Calculated properties

* KPbP (Imma): r2SCAN meta-GGA mean P–neighbor distance (6 nearest neighbors) 3.115 Å
* Y3As2P (Immm): DFT (PBEsol) mean P–neighbor distance (6 nearest neighbors) 2.827 Å
* Nb4As3P (C2): DFT (PBEsol) mean P–neighbor distance (6 nearest neighbors) 2.564 Å, mean As–neighbor distance (6 nearest neighbors) 2.594 Å
* Y3AsP2 (Immm): DFT (PBEsol) mean P–neighbor distance (6 nearest neighbors) 2.814 Å
* Ta2Nb2As4SbP3 (Cm): DFT (PBEsol) mean P–neighbor distance (6 nearest neighbors) 2.682 Å, mean Sb–neighbor distance (6 nearest neighbors) 2.749 Å